Simulation summary

| Crystal | System | Functional | Remark | Shortest Ge–F bond [angstrom] | Ge-F bond length (max) [angstrom] | Shortest Ge(adsorbate)–O(surface) bond length [angstrom] | d_max(Ge–O) to the surface [angstrom] | z − z(top heavy atom of the adsorbate-free surface) [angstrom] |
|---|---|---|---|---|---|---|---|---|
| amorphous SiO2 with 4.1 OH per nm² | Ge atom (in F2Ge; bonded to 2 F, and to 2 O of the surface) of the adsorbed product of the step O-H* + O-GeF3* → (O)2GeF2* + HF (earlier: GeF4 binds at O-H and loses F as HF), coverage 0.69 per nm² | r2SCAN+rVV10 | one small patch, and a learned potential made the glass; the surface is metastable, as it has a lower form; the product may have lower forms | 1.69 | 1.73 | 1.70 | 1.71 | 0.5 |